Simulation summary

| Formula | Space group | System | Method | Remark | Result |
|---|---|---|---|---|---|
| amorphous TiO2 with 4.1×10¹⁴ OH/cm² | - | reaction HfCpCl3 → Hf(C5H5)Cl2* + Cl* (HfCpCl3 = trichloro(cyclopentadienyl)hafnium), supercell area 1.46 nm², p_gas = 10 Pa | transition-state theory on r²SCAN+rVV10 | this method missed its lab check on sticking probabilities; one patch of a glass that a learned potential made; the saddle may be that of another motion | log10 of the attempt frequency for reaction from the adsorbed state in s⁻¹ at 250 °C 12.5; log10 of the surface reaction rate constant relative to the adsorbed state, k in s⁻¹, T = 250 °C 8.8 |
| gaseous NiHBr | - | name: bromohydridonickel | ωB97X-D3(BJ) | - | harmonic wavenumber of normal mode 1 of 3 in order of increasing frequency 281 cm^-1; harmonic wavenumber of normal mode 2 of 3 in order of increasing frequency 333 cm^-1; harmonic wavenumber of normal mode 3 of 3 in order of increasing frequency 1933 cm^-1 |
| Mg3Ir | P63cm | r2SCAN-relaxed structure | LAK + Boltzmann transport with a constant relaxation time | the same calculation in r2SCAN missed its lab check on Hall coefficients for a constant mean free path; the mean Hall coefficient's sign depends on the scattering that is assumed | ordinary RH (B ∥ a, B → 0, 295 K) 0.406 ×10⁻¹⁰ m³/C; low-field ordinary RH (295 K, H ∥ c) 3.93 ×10⁻¹⁰ m³/C; ordinary Hall coefficient R0 in the weak-field limit at 295 K, averaged over directions (negative for electron-like carriers) 1.58 ×10⁻¹⁰ m³/C |
| β-ZrF4(100) | - | reaction Zr(NMe2)* + F* + HNMe2(g) → Zr(NMe2)2* + HF(g) at a top Zr atom (originally bonded to 6 F), 1.54 nm² cell | rev-vdW-DF2//r²SCAN+rVV10 | not checked against measurements; a state may be metastable | reaction energy of the ligand's uptake 1.10 eV |
| AlI adsorbate on the NiAl(110) slab with mixed Al–Ni termination and a pre-existing O adlayer of 10.7 atoms/nm² | - | slab cell with a surface area of 0.94 nm² | r²SCAN+rVV10//rev-vdW-DF2 | the same calculation in rev-vdW-DF2 missed its lab check on clean surfaces; the surface itself rearranges | adsorption energy (negative values indicate binding) -4.38 eV; shift in adsorption energy vs. the clean surface (positive if weaker) -1.42 eV |
| gadolinium-doped tetragonal Hf0.5Zr0.5O2 (space group P42/nmc) with Gd on 6.25% of its cation sites and compensating vacancies on 1.56% of its O sites | - | Hf15Zr15Gd2O63 SQS supercell, one configuration, matched to the polar phase's (111) plane at +3% biaxial strain, own lowest-energy orientation | HSE06 on r²SCAN+rVV10 geometries | not checked against measurements; the tetragonal cell is distorted, and is tetragonal only on average; 4f levels left out | highest occupied level relative to that of the polar Pca2_1 film, aligned at the anions -0.02 eV; CBM position referenced to the CBM of the polar Pca21 film, using anion alignment 0.50 eV |
| gas-phase dissociative ionization e⁻ + AsH2(NHtBu) → AsH2 + NHtBu⁺ (rearranged) + 2 e⁻ | - | - | B2GP-PLYP-D3(BJ)//ωB97X-D3(BJ) | not checked against measurements | thermodynamic threshold (T = 0 K) 7.43 eV |
| Cu(111) with its terrace covered by 4.6 Br per nm² | - | etch step *CuBr + *Br → CuBr2(g) (the Cu is an adatom, and takes Br from the terrace), 0.88 nm² slab cell | r²SCAN+rVV10 | the saddle may be that of another motion | ΔE_ZPE for the activation barrier -0.01 eV |
| CCCHCHCC* on Mo(110) | - | - | optB88-vdW//rev-vdW-DF2 | the same calculation in rev-vdW-DF2 missed its lab check | formation energy (reference species: CH4(g), H2(g)) 5.04 eV |
| platinum | Fm-3m | - | r²SCAN on rescaled PBEsol geometries | not checked against measurements | area-normalized bulk ballistic conductance G_bal/A along [100] at 300 K 2.07 ×10¹⁵ S/m² |
| amorphous In-Ga-Zn oxide (In:Ga:Zn = 5:1:6) | - | Zn atom (neighbours O at 1.90, 1.90, 2.04 and 2.22 Å; nearest metal Zn at 2.88 Å; 2.04 Å from the defect) at an O vacancy (charge +2; the missing O was bonded to 1 In and 3 Zn; nearest metals Zn at 2.0 Å, In at 2.3 Å, Zn at 2.4 Å, Zn at 2.5 Å and In at 3.6 Å) | r²SCAN ΔSCF | not checked against measurements; a learned potential made the glass; without the cell's charged background, about 0.2 eV higher per unit of positive charge | core-electron binding energy shift ΔCEBE of Zn 2p from the Zn mean in the defect-free film 0.65 eV |
| amorphous ternary oxide containing indium and zinc in a mole ratio of 2 to 1 | - | In atom (bonded to 4 O and 1 H; to 5 O without the defect; 1.86 Å from the defect) at an O vacancy holding two H (charge +2; as one H on metal and a hydroxyl; the missing O was bonded to 2 In and 2 Zn; nearest metals In at 2.0 Å, Zn at 2.1 Å, In at 2.7 Å, Zn at 3.3 Å and Zn at 3.4 Å) | r²SCAN | not checked against measurements; a learned potential made the glass; without the cell's charged background, about 0.2 eV higher per unit of positive charge; with the core hole its sign may differ | initial-state ΔBE(In 1s) vs. the In mean in the defect-free film 0.39 eV; In 1s binding energy shift without final-state effects, relative to the same atom in the absence of the defect 0.21 eV |
| gaseous WOF2 | - | name: difluorooxotungsten | ωB97M-V//ωB97X-D3(BJ) | - | tungsten 5d content of the orbital vacated by vertical electron removal 62 %; tungsten 6s content of the orbital vacated by vertical electron removal 34 %; hole-orbital RMS radius (vertical ionisation) 1.4 Å |
| one W atom on free-standing monolayer 1H-MoS2 with two S vacancies, one in each face and as close as they can be, at 4% biaxial tension | - | at the transition state for passing through | r²SCAN+rVV10 | - | normal distance to the central plane of the 2D layer 0.00 Å; q_Bader(W) 0.18 e; W magnetic moment (Hirshfeld) 0.24 μ_B; total spin moment of the cell 2 μ_B; shortest W-Mo distance 2.35 Å; energy required to deform the sheet 1.83 eV |
| gas-phase dissociative ionization e⁻ + acnac → CH3CCHC(O)CH3⁺ + NMe + 2 e⁻ | - | parent molecule: the neutral radical of the 4-methylamino-3-penten-2-onato ligand | ωB97M-V//ωB97X-D3(BJ) | not checked against measurements | thermodynamic threshold (T = 0 K) 11.45 eV |
| gaseous MoCl3(NEt2) | - | name: trichloro(diethylamido)molybdenum | PBE0-D3(BJ)//ωB97X-D3(BJ) | the singlet is spin-contaminated, so the true gap is probably about twice this | E(singlet) − E(triplet) 0.31 eV |
| the gas-phase dissociative electron attachment e⁻ + TeO(OH)2 → TeO(OH) + OH⁻ | - | - | r²SCAN-D4//ωB97X-D3(BJ) | not checked against measurements | thermodynamic threshold (T = 0 K) 1.45 eV |
| α-aluminum oxide | - | aluminum-site iron, charge -2, spin 3/2, about C3 symmetry, nucleus: Al with 6 O at 1.77 to 2.03 Å, 3.1 Å from the atom with the most spin, mean of 3 alike | r²SCAN on HSE06 geometries | - | ²⁷Al CQ -6.09 MHz; local spin population from Voronoi analysis 0.000 electrons |
| Nd-doped rutile TiO2 with 2 Nd replacing Ti and 1 O vacancy per 16 formula units | - | lowest-energy configuration found, zero stress, space group P1 | PBEsol | not checked against measurements; the rutile cell is partly reconstructed; the rutile cell can't hold a distortion that may lower it | lowest zone-centre optical mode frequency (47-atom cell, LO–TO splitting neglected) 50 cm^-1; ω_max(Γ) (optical modes, 47-atom cell, no LO-TO splitting) 834 cm^-1 |
| rhodium silicide | P213 | free-standing 1.16 nm diameter [110] nanowire, 54 atoms/cell, cell formula Rh27Si27 | r²SCAN | this method missed its lab check on elements' work functions | workfunction ϕ 4.76 eV |
| pseudomorphic Co on Cu(110) | - | - | r²SCAN+rVV10 | this method missed its lab check on wetting | Eb(1 ML) = (E_slab + N E_atom − EML/slab)/N 4.21 eV; energy per atom to bury the first monolayer beneath the top substrate layer -0.19 eV |
| O vacancy with one H inside, in amorphous GaZnO (cation ratio Ga:Zn = 1:2) | - | H attached to Ga at a distance of 1.55 Å, q = 0, no O closer to H than the one at 2.74 Å | r²SCAN | a learned potential made the glass | net Bader charge of H -0.38 e |
| a-InGaZnO4 cooled at a rate of 3 × 10¹² K/s | - | Ga atom (bonded to 4 O at 1.78 to 1.91 Å), defect-free, melt-quenched sample 8 | HSE06 on r²SCAN geometries | such values missed their lab check; a learned potential made the glass | ⁷¹Ga quadrupolar coupling constant C_Q -21.3 MHz |
| niobium disilicide | P6222 | Si-rich by 0.2 at.% | PBEsol + dilute-defect thermodynamics | the same calculation in r2SCAN missed its lab check on diffusion in compounds; a lower path may exist | c-axis effective activation energy for diffusion mediated by Nb vacancies at 300 °C, E_f + Em 5.14 eV; apparent c-axis diffusion activation energy at 300 °C, Si antisite–vacancy complex mechanism, formation plus migration 4.23 eV; effective diffusion activation energy parallel to c at 300 °C, divacancy mechanism, including formation and migration terms 6.10 eV |
| Pd5InAs | P4/mmm | r2SCAN-relaxed structure | r²SCAN | - | ⟨vF⟩ 7.10 ×10⁵ m/s |
| amorphous InGaZnO_x (In/Ga/Zn molar ratio 2/2/1) | - | In atom (bonded to 6 O; to 5 O without the defect; 2.62 Å from the defect) at interstitial H (charge -1; as a hydroxyl; nearest metals In at 2.6 Å, In at 2.6 Å, In at 2.8 Å, Zn at 3.1 Å and In at 3.2 Å) | LAK on r²SCAN geometries | such values missed their lab check, which had only other elements; a learned potential made the glass; metals trap two of the electrons, and in HSE06 such forms are almost never as stable as charge +1; includes a lasting rearrangement of the glass | ¹¹⁵In NQCC (C_Q) 110 MHz |
| bromellite (beryllium oxide) | - | interstitial lithium, q = +1 | r²SCAN | - | Li self-force constant along the softest principal axis 9.9 eV/Å²; Li self-force constant in the principal direction of intermediate stiffness 14.6 eV/Å²; largest eigenvalue of the on-site force-constant matrix of Li 14.6 eV/Å² |
| Cl substitutional at the Se site of freestanding single-layer 1T-HfSe2 | - | - | HSE06 | - | thermodynamically stable charge state with the Fermi level at mid-gap 1 e; highest thermodynamically stable charge state 1 e; most negative stable charge state 0.00 e |
| conversion of HBr and S(GeH3)(GeH2OH) to GeH2Br(OH) and SH(GeH3) in an aqueous medium | - | 1 M undissociated species in pure water, implicit solvent only | ωB97M-V/C-PCM//B3LYP-D4 | checked against only a few measurements | free energy of reaction ΔGr (T = 25 °C) -35.1 kJ/mol |
| gas-phase reaction GaMe2(NEtMe) → GaMe2 + NEtMe | - | - | CCSD(T)//PBE0-D3(BJ) | not checked against measurements | DH_298 (bond dissociation enthalpy) 345.8 kJ/mol |
| a 5-layer stack of MoS2 in AbA BcB CaC AcA BaB stacking | - | sites lettered from the bottom, anions in capitals | r²SCAN+rVV10 | not checked against measurements | E_VBM(Γ) − E_vac (top side) -5.486 eV; fraction of the VBM state localized on layer 1 from the bottom 3 %; fraction of the VBM state localized on layer 2 from the bottom 20 %; fraction of the VBM state localized on layer 3 from the bottom 40 %; fraction of the VBM state localized on layer 4 from the bottom 31 %; fraction of the VBM state localized on layer 5 from the bottom 6 % |
| the reaction PF* → F* + P* on Rh(111) | - | - | harmonic transition-state theory on optB88-vdW//rev-vdW-DF2 | the same calculation in rev-vdW-DF2 missed its lab check on barriers | base-10 logarithm of the forward reaction rate constant in s⁻¹ at 200 °C 3.5; base-10 logarithm of the forward reaction rate constant in s⁻¹ at 300 °C 5.2; base-10 logarithm of the forward reaction rate constant in s⁻¹ at 400 °C 6.4; log10 kb (s⁻¹ per site, unit coverages) at 300 °C 8.9 |